First-principles data

DFT-r2SCAN run on La2ScGe2 [P4/mbm] finished: Bader volume averaged over La sites = 25.0 Å³, Bader volume averaged over Sc sites = 20.5 Å³, Bader volume averaged over Ge sites = 30.4 Å³
DFT-r2SCAN run on PtPd4Zr2 [C2/m] finished: Bader volume averaged over Zr sites = 12.8 Å³, Bader volume averaged over Pd sites = 17.7 Å³, Bader volume averaged over Pt sites = 19.3 Å³